compound & space group & system & method & remark & a$_{iso}$(¹¹⁹Sn) [MHz] & ¹¹⁹Sn dipolar hyperfine coupling T (A∥ = a$_{iso}$ + 2T) [MHz] \\
\hline
rutile SnO2 & P42/mnm & Al on Sn's site next to Sb on Sn's site, charge +1, spin 1/2, about C1 symmetry, nucleus: Sn with 6 O at 2.03 to 2.22 Å, 2.22 Å from the atom with the most spin, the higher in isotropic coupling's size of 2 such & PBEsol on HSE06 geometries & the isotropic part lacks core polarization & 140 & 4.34 \\